First-principles data

We ran r2SCAN meta-GGA on tetragonal U2K3O7 in I4/mmm and found that its ΔV/V0 on Li insertion is 11.3 %, its average Li intercalation voltage is 1.16 V, its mean binding energy of lithium atoms in the host's interstices is 1.16 eV, its inserted Li per f.u. is 1 and its ΔE vs. competing phases (Li-filled host) is 45 meV/atom. We ran r2SCAN+U on orthorhombic CrBiCaO5 in Pbca and found that its ΔV/V0 on Li insertion is 6.9 %, its average Li intercalation voltage is 2.25 V, its ΔE vs. competing phases (Li-filled host) is 89 meV/atom, its inserted Li per f.u. is 1 and its mean binding energy of lithium atoms in the host's interstices is 2.25 eV. We ran r2SCAN+U on Ca2V2O7 in C2/m and found that its ΔV/V0 on Li insertion is -0.9 %, its average Li intercalation voltage is 1.61 V, its ΔE vs. competing phases (Li-filled host) is 72 meV/atom, its inserted Li per f.u. is 2 and its mean binding energy of lithium atoms in the host's interstices is 1.61 eV. When rhombohedral Ni4CaO8 in R-3m is calculated with r2SCAN+U, the ΔV/V0 on Li insertion is -2.8 %, the average Li intercalation voltage is 3.38 V, the ΔE vs. competing phases (Li-filled host) is 43 meV/atom, the inserted Li per f.u. is 2 and the mean binding energy of lithium atoms in the host's interstices is 3.38 eV. We ran r2SCAN+U on trigonal V3K3O8 in P-3m1 and found that its ΔV/V0 on Li insertion is 2.6 %, its average Li intercalation voltage is 1.17 V, its ΔE vs. competing phases (Li-filled host) is 58 meV/atom, its inserted Li per f.u. is 1 and its mean binding energy of lithium atoms in the host's interstices is 1.17 eV. When KU2O6 in Fm-3m is calculated with r2SCAN meta-GGA, the ΔV/V0 on Li insertion is 1.7 %, the average Li intercalation voltage is 2.42 V, the mean binding energy of lithium atoms in the host's interstices is 2.42 eV, the inserted Li per f.u. is 1 and the ΔE vs. competing phases (Li-filled host) is 61 meV/atom. When monoclinic NiTeO4 in P2_1/c is calculated with r2SCAN+U, the ΔV/V0 on Li insertion is 42.1 %, the average Li intercalation voltage is 2.42 V, the ΔE vs. competing phases (Li-filled host) is 175 meV/atom, the inserted Li per f.u. is 2 and the mean binding energy of lithium atoms in the host's interstices is 2.42 eV. When monoclinic KCrUO9N in P2_1/c is calculated with r2SCAN meta-GGA, the ΔV/V0 on Li insertion is 0.5 %, the average Li intercalation voltage is 2.75 V, the mean binding energy of lithium atoms in the host's interstices is 2.75 eV, the inserted Li per f.u. is 1 and the ΔE vs. competing phases (Li-filled host) is 69 meV/atom. When triclinic Ni3Na2O5 in P-1 is calculated with r2SCAN+U, the ΔV/V0 on Li insertion is 20.1 %, the average Li intercalation voltage is 1.74 V, the ΔE vs. competing phases (Li-filled host) is 54 meV/atom, the inserted Li per f.u. is 1 and the mean binding energy of lithium atoms in the host's interstices is 1.74 eV. When cubic V2TiO4 in Fd-3m is calculated with r2SCAN+U, the ΔV/V0 on Li insertion is 24.2 %, the average Li intercalation voltage is -0.18 V, the ΔE vs. competing phases (Li-filled host) is 355 meV/atom, the inserted Li per f.u. is 2 and the mean binding energy of lithium atoms in the host's interstices is -0.18 eV.